First-principles data

DFT-LDA gives Y3Ga2N5 (C2/m) (remark: doubtful: it includes the strain energy of another functional's geometry) an energy of formation of -1.5 eV/atom.
MS-PBEl gives Fe2AlS2 (I4/mmm) (on the lattice of Fe2TlS2) a density of states within about 0.2 eV of the Fermi level of 0.416 states/eV per atom.
GGA-PBEsol predicts that In4Sc2Ca (I4/mmm) has a bulk modulus of 60 GPa.
r²SCAN gives Mg3ZnS3Te (Pm) a lattice constant a of 6.607 Å, a lattice constant b of 4.122 Å, a lattice constant c of 7.086 Å, a density of 3.116 g/cm³, a mean distance to the nearest neighbour of 2.431 Å and a β of the conventional cell of 90.49 °.